## Re2CrMn3 (R-3m, No. 166)
RPA@r²SCAN results
remark: doubtful: it includes the strain energy of another functional's geometry
heat of formation: -0.05 eV atom⁻¹

## Ca4PbSeI2 (P2/m)
rSCAN results
remark: doubtful: it includes the strain energy of another functional's geometry
heat of formation: -1.49 eV atom⁻¹

## B2AsSb (R3m, No. 160)
DFT (LDA) results
remark: doubtful: it includes the strain energy of another functional's geometry
heat of formation: 0.25 eV atom⁻¹

## BaInAlF6 (P312)
DFT (r2SCAN) results
heat of formation: -3.44 eV atom⁻¹

## Fe5In (P-3m1, No. 164)
PET-OMat-S (machine-learned potential) results
heat of formation: 0.12 eV atom⁻¹

## CuPd6Sb2 (P-62m, No. 189)
PET-OMat-S (machine-learned potential) results
heat of formation: -0.31 eV atom⁻¹

## Al2B2P3Sb (R3m, No. 160)
DFT (PBEsol) results
heat of formation: -0.14 eV atom⁻¹

## RuPt2AgIr4 (R-3m)
DFT (PBEsol) results
heat of formation: 0.55 eV atom⁻¹

## Zr3PdNi3Bi4 (Pm, No. 6)
DFT (r2SCAN) results
heat of formation: -0.35 eV atom⁻¹

## Au2Zn2F7 (C2/m, No. 12)
DFT (LDA) results
remark: doubtful: it includes the strain energy of another functional's geometry
heat of formation: -1.56 eV atom⁻¹

## SnSi4C (P3m1)
r²SCAN+rVV10 results
heat of formation: 0.30 eV atom⁻¹

## A15 Cr3Pt
optPBE-vdW results
heat of formation: 0.00 eV atom⁻¹